Computed values

We ran r²SCAN+rVV10 on a random alloy of Ge<sub>0.75</sub>Sn<sub>0.25</sub>S in Pnma, orthorhombic and found that its ΔE<sub>f</sub> is -0.34 eV atom⁻¹. When Fe2TaTe3 in P21/m is calculated with r²SCAN+rVV10, the ΔE<sub>f</sub> is -0.23 eV atom⁻¹. When a random alloy of Sc<sub>0.25</sub>Mn<sub>0.75</sub>S in Fm-3m, cubic is calculated with r2SCAN meta-GGA, the ΔE<sub>f</sub> is -1.31 eV atom⁻¹. We ran r2SCAN meta-GGA on a random alloy of Sc<sub>0.75</sub>Zr<sub>0.25</sub>Ir<sub>3</sub>B<sub>4</sub> in P6<sub>3</sub>/m, hexagonal and found that its ΔE<sub>f</sub> is -0.62 eV atom⁻¹. We ran r²SCAN+rVV10 on a random alloy of Mg<sub>0.25</sub>Zn<sub>0.75</sub>Se in P6<sub>3</sub>mc, hexagonal and found that its ΔE<sub>f</sub> is -0.97 eV atom⁻¹. We ran r2SCAN meta-GGA on a random alloy of Ti<sub>1.5</sub>Nb<sub>0.5</sub>GaC in P6<sub>3</sub>/mmc, hexagonal and found that its ΔE<sub>f</sub> is -0.81 eV atom⁻¹. When a random alloy of Cu<sub>0.5</sub>Ag<sub>0.5</sub>AlSe<sub>2</sub> in I-42d, tetragonal is calculated with r2SCAN meta-GGA, the ΔE<sub>f</sub> is -0.74 eV atom⁻¹. We ran r2SCAN meta-GGA on Zn<sub>2</sub>SeS in R3m, rhombohedral and found that its ΔE<sub>f</sub> is -0.90 eV atom⁻¹.